First-principles data

[PBE0-D3(BJ)//ωB97X-D3(BJ)] gas-phase dissociation GaCpCl2 → GaCpCl + Cl (remark: not checked against measurements): bond strength (BDE, 0 K) = 4.09 eV
[DFT-r2SCAN] bcc Mo(110)/N-terminated NaCl-type TiN(111) (7 atomic layers)/bcc Mo(110) stack, bottom-to-top order, commensurate at 10:9:10 surface unit cells, ≤0.9% strain, close-packed directions aligned (remark: an idealized interface): d between TiN and overlying molybdenum = 1.24 Å, shortest interfacial N-Mo distance, TiN to top Mo = 2.07 Å, shortest interfacial Ti-Mo distance, TiN to top Mo = 2.90 Å
[r2SCAN + T-matrix and Boltzmann transport] elemental silicon, substitutional titanium dopant (Ti_Si), neutral defects at 1e20 cm⁻³ (remark: this method missed its lab check): phonon thermal conductivity at 300 K with the defect's mass mismatch but unchanged force constants = 138 W m-1 K-1, lattice thermal conductivity at 300 K with defect scattering from force-constant changes only = 81.1 W m-1 K-1
[r2SCAN+rVV10] monoclinic ZrO₂, space group P21/c, doped with yttrium (6.25% of cation sites) and containing 1.56% compensating oxygen vacancies, in-plane cell vectors of the polar phase's (111) plane scaled by +3% biaxial strain, own orientation of lowest energy, one special quasi-random Zr₃₀Y₂O₆₃ cell: V/N_cation = 34.79 Å³, average in-plane stress (positive = tensile, negative = compressive) = 0.3 GPa
[RPBE//rev-vdW-DF2] CCHCHCCHC adsorbed on Ru(0001) (remark: the same calculation in rev-vdW-DF2 missed its lab check): formation energy w.r.t. CH₄(g) + H₂(g) = 7.43 eV
[DFT-HSE06] alpha-quartz silicon(IV) oxide, vacant oxygen site (Va_O), minimum-energy configuration at every charge state (remark: not checked against measurements): Ω_rel at q = 0 = -11.5 Å³, dE_f/dε for biaxial strain in the (001) plane, tension positive, q = 0 = 38 meV/%, rate of change of the formation energy with uniaxial-stress tensile strain along [100], q = 0, lowest value over orientations = 2 meV/%, strain sensitivity of the defect formation energy under [100] uniaxial tensile stress, signed maximum over orientations (q = 0) = 51 meV/%
[ωB97M-V//ωB97X-D3(BJ)] gaseous GeCl(NH2), name: amidochlorogermanium: ground-state spin multiplicity (2S + 1) = 1
[DFT (LDA)] antiparallel bilayer PtSe₂ with AbC AcB stacking, site order bottom to top, uppercase = anion, E_ext = D/ε0 along +z (up), fixed ions, ΔV = V_vac(top) − V_vac(bottom), bare E_ext drop excluded (remark: not checked against measurements): potential step at an applied field of -2 V/nm = -1868.3 mV, potential step at an applied field of -1 V/nm = -879.2 mV, potential step at an applied field of -0.4 V/nm = -285.8 mV, potential step at an applied field of 0 V/nm = 109.7 mV, potential step at an applied field of 0.4 V/nm = 505.2 mV, potential step at an applied field of 1 V/nm = 1098.5 mV
[DFT-r2SCAN] Lu₃Ge₄ (Cmcm, orthorhombic), structure optimized with r2SCAN, axes chosen so that c > b > a: ⟨v_F⟩ = 6.25 ×10⁵ m/s
[r2SCAN ΔSCF on r2SCAN+rVV10 geometries] hydroxylated bixbyite Y2O3(111), with 3.1 bridging OH per nm², surface Y atom (bonded to 5 O; 1.2 Å below the surface's top heavy atom; one of 3 alike) (remark: its lab check passed, but had no case like this; its calibration, in a metal, may not carry over; less sure for a transition metal in a compound): Y 3d5/2 XPS binding energy on the vacuum scale with single-line experimental calibration = 160.03 eV
[HSE06 on r2SCAN geometries] amorphous In-Ga-Zn-O (In:Ga:Zn = 2:1:1), O atom (neighbours Ga at 1.81 Å (which has 3 O), In at 2.11 Å (5 O), In at 2.16 Å (7 O); 2.25 Å from the defect) at an O vacancy holding one H (charge 0; as H on metal; the missing O was bonded to 3 In and 1 Ga; nearest metals In at 1.8 Å, In at 2.4 Å, Ga at 2.5 Å, In at 3.5 Å and In at 3.6 Å) (remark: not checked against measurements; a learned potential made the glass; this form is never the stable one in HSE06): ¹⁷O Fermi contact term = -37.8 MHz, principal ¹⁷O hyperfine coupling constant of smallest magnitude = -21.2 MHz, principal ¹⁷O hyperfine coupling constant of intermediate magnitude = -22.3 MHz, ¹⁷O hyperfine tensor eigenvalue of greatest magnitude = -70.0 MHz
[ωB97M-V//ωB97X-D3(BJ)] loss of C₆H₆⁺ from gaseous Mo(C₆H₆)(CO)₂⁺ to leave neutral Mo(CO)₂ (remark: not checked against measurements; a ground state's spin is unsure): reaction energy for dissociation at 0 K = 5.42 eV